At the LAK on r2SCAN geometries level, an In atom (bonded to 5 O; 3.89 Å from the defect) at an O vacancy (charge +2; the missing O was bonded to 2 In and 1 Ga; nearest metals Ga at 2.0 Å, In at 2.2 Å, In at 2.6 Å, In at 3.0 Å and Ga at 3.4 Å) in amorphous In-Ga oxide (In:Ga = 2:1) (remark: such values missed their lab check, which had only other elements; a learned potential made the glass) shows a C_Q (e²qQ/h) of ¹¹⁵In of -146 MHz. At the r2SCAN meta-GGA level, an In atom (bonded to 5 O; 3.55 Å from the defect) at an O vacancy holding one H (charge -1; as H on metal; the missing O was bonded to 3 In; nearest metals In at 1.8 Å, In at 2.1 Å, In at 2.7 Å, In at 3.5 Å and In at 3.6 Å) in amorphous In-Zn-O with In:Zn = 2:1 (remark: such values missed their lab check, which had only other elements; a learned potential made the glass; it may ionize in a larger cell; metals trap two of the electrons, and in HSE06 such forms are almost never as stable as charge +1) shows a C_Q (e²qQ/h) of ¹¹⁵In of -163 MHz and a η (EFG) of 0.35.